DFT results

carbon-doped oxide (SiCOH) with one CH3 per Si (amorphous Si22C22O33H66 model), one H2O molecule by r2SCAN+rVV10 (remark: not checked against measurements; the glass is a bond-switching model) -> binding energy at the deepest site in the host (free gas as zero, negative if bound, median across 5 cells) -0.57 eV, median solution energy over 5 cells with zero-point correction (most favourable site in each, relative to the free gas, negative if bound) -0.49 eV
glassy Al3O3N, one He atom by r2SCAN+rVV10 (remark: not checked against measurements; a learned potential made the glass) -> binding energy at the deepest site in the host (free gas as zero, negative if bound, median across 5 cells) 0.34 eV, median solution energy over 5 cells with zero-point correction (most favourable site in each, relative to the free gas, negative if bound) 0.39 eV
glassy Si3N4, one Ar atom by r2SCAN+rVV10 (remark: not checked against measurements; a learned potential made the glass) -> binding energy at the deepest site in the host (free gas as zero, negative if bound, median across 5 cells) 1.12 eV, median solution energy over 5 cells with zero-point correction (most favourable site in each, relative to the free gas, negative if bound) 1.16 eV
organosilicate glass (SiCOH) with two methyl groups to three Si (modelled as Si27C18O45H54), one Xe atom by rev-vdW-DF2 on r2SCAN+rVV10 geometries (remark: not checked against measurements; the glass is a bond-switching model) -> binding energy at the deepest site in the host (free gas as zero, negative if bound, median across 5 cells) -0.18 eV
H-free a-SiO_xC_y with 9 at.% C (cell composition Si42C10O64), one Ne atom by r2SCAN+rVV10 (remark: not checked against measurements; the glass is a bond-switching model) -> binding energy at the deepest site in the host (free gas as zero, negative if bound, median across 5 cells) -0.16 eV, median solution energy over 5 cells with zero-point correction (most favourable site in each, relative to the free gas, negative if bound) -0.15 eV
glassy HfSiO4, one H2O molecule by PBE0-D3(BJ) on r2SCAN+rVV10 geometries (remark: not checked against measurements; a learned potential made the glass; for the intact gas, which may also react with the glass) -> binding energy at the deepest site in the host (free gas as zero, negative if bound, median across 5 cells) -1.26 eV
amorphous SiO2 with one OH group to six Si (modelled as Si36O75H6), one HF molecule by rev-vdW-DF2 on r2SCAN+rVV10 geometries (remark: not checked against measurements; the glass is a bond-switching model) -> binding energy at the deepest site in the host (free gas as zero, negative if bound, median across 5 cells) -0.61 eV
amorphous SiBCN containing 8 atomic percent hydrogen (modeled as Si28B24N54C8H10), one CH4 molecule by r2SCAN+rVV10 (remark: not checked against measurements; the glass is a bond-switching model; for the intact gas, which may also react with the glass; in some cells counted from a lower form of the glass) -> binding energy at the deepest site in the host (free gas as zero, negative if bound, median across 5 cells) -0.40 eV, median solution energy over 5 cells with zero-point correction (most favourable site in each, relative to the free gas, negative if bound) -0.36 eV
amorphous SiCN:H with a hydrogen content of 21 at.% (simulation cell Si46N32C26H28), one N2 molecule by rev-vdW-DF2 on r2SCAN+rVV10 geometries (remark: not checked against measurements; the glass is a bond-switching model; for the intact gas, which may also react with the glass; in some cells counted from a lower form of the glass) -> binding energy at the deepest site in the host (free gas as zero, negative if bound, median across 5 cells) -0.24 eV
F-doped silicon oxide (SiOF) with 7 at.% F (amorphous Si36F8O68 model), one HCl molecule by rev-vdW-DF2 on r2SCAN+rVV10 geometries (remark: not checked against measurements; the glass is a bond-switching model) -> binding energy at the deepest site in the host (free gas as zero, negative if bound, median across 5 cells) -0.38 eV
glassy Si2N2O, one H2O molecule by r2SCAN on r2SCAN+rVV10 geometries (remark: not checked against measurements; a learned potential made the glass; for the intact gas, which may also react with the glass) -> binding energy at the deepest site in the host (free gas as zero, negative if bound, median across 5 cells) -0.43 eV
glassy Ga2O3, one H2O molecule by r2SCAN+rVV10 (remark: not checked against measurements; a learned potential made the glass; for the intact gas, which may also react with the glass; in some cells a lower site may be missing) -> binding energy at the deepest site in the host (free gas as zero, negative if bound, median across 5 cells) -0.87 eV, median solution energy over 5 cells with zero-point correction (most favourable site in each, relative to the free gas, negative if bound) -0.75 eV